Q: What does r2SCAN ΔSCF give for Ag_Zn-Al_Zn in zincite (ZnO) (charge 0, atom: Ag with 4 O at 2.24 to 2.37 Å, part of the defect) (remark: such values missed their lab check, which had only other elements)?
A: The Ag 3d XPS chemical shift vs. Ag on the Zn site (q = -1) is 0.53 eV, the initial-state contribution to the Ag 3d core-level shift relative to substitutional Ag on the Zn site in charge state -1 is 0.52 eV and the final-state screening term in ΔEB(Ag 3d) relative to Ag_Zn(q = -1) is 0.01 eV.